orthorhombic V3CrMn (Cmcm) / PET-OMat-S (machine-learned potential) / formation energy per atom -0.18 eV per atom
triclinic Co3RhAs4P4 (P1) / optPBE-vdW (remark: doubtful: it includes the strain energy of another functional's geometry) / formation energy per atom -0.40 eV per atom
trigonal Mg2CdZn3S6 (P31m) / MACE-MPA-0 (machine-learned potential) / formation energy per atom -0.97 eV per atom
InGa2BP4 (Pm) / PBEsol / formation energy per atom -0.19 eV per atom
orthorhombic Zn8N4HF3 (C222) / PBEsol (remark: doubtful: it relaxed to a cell whose proportions differ from the given one's by over 8%) / formation energy per atom -0.56 eV per atom
orthorhombic BaPd2Ga (Pmmn) / SevenNet-l3i5 (machine-learned potential) / formation energy per atom -0.68 eV per atom
orthorhombic Sr4SiGeO8 (F222) / PBEsol / formation energy per atom -2.84 eV per atom
orthorhombic CuBiSF2 (Cmcm) / PBEsol / formation energy per atom -1.34 eV per atom
rhombohedral Zr2TiVC4 (R3m) / PET-MAD-S 1.6 (machine-learned potential) / formation energy per atom -0.87 eV per atom
monoclinic Mg2SnGeN4 (Pc) / MACE-MPA-0 (machine-learned potential) / formation energy per atom -0.52 eV per atom
monoclinic ZnSb2 (P2_1/c) / r2SCAN+SOC (remark: doubtful: it includes the strain energy of another functional's geometry) / formation energy per atom -0.09 eV per atom
rhombohedral Au8AgZn6 (R-3) / LDA (remark: doubtful: it includes the strain energy of another functional's geometry) / formation energy per atom -0.04 eV per atom
tetragonal Ti5Ru4Rh (P4/mmm) / r2SCAN+SOC (remark: doubtful: it includes the strain energy of another functional's geometry) / formation energy per atom -0.84 eV per atom
Mn2Fe3Ni7 (F222) / HSE06 (remark: doubtful: it includes the strain energy of another functional's geometry) / formation energy per atom -0.14 eV per atom
hexagonal SRO (P6_3/mmc) / SevenNet-l3i5 (machine-learned potential) / formation energy per atom -1.74 eV per atom
monoclinic InGa2Al2Sb5 (Cm) / r2SCAN / formation energy per atom -0.24 eV per atom
tetragonal Ta4Nb5Rh (P4/mmm) / PBEsol / formation energy per atom -0.10 eV per atom
rhombohedral In3AlAs2Sb2 (R3m) / PBEsol / formation energy per atom -0.11 eV per atom
monoclinic Sr3Al2As4 (C2/c) / r2SCAN / formation energy per atom -1.17 eV per atom
tetragonal Mg2AgAlSe4 (I-42m) / r2SCAN / formation energy per atom -1.11 eV per atom
monoclinic Sr2CaZn9 (C2/m) / r2SCAN+SOC (remark: doubtful: it includes the strain energy of another functional's geometry) / formation energy per atom -0.20 eV per atom
LaAu4Ag2 (I4/mmm) / PBEsol / formation energy per atom -0.42 eV per atom
orthorhombic Ti2NbCo3 (Imma) / HSE06 (remark: doubtful: it includes the strain energy of another functional's geometry) / formation energy per atom -0.06 eV per atom
Ba4As2Se (Fd-3m) / HSE06 / formation energy per atom -1.50 eV per atom